First-principles data

Task: estimate the GGA-PBEsol result for GeSi2O6 [C2] (remark: doubtful).
Answer: harmonic average of the effective mass of holes over crystal directions 3.464 m₀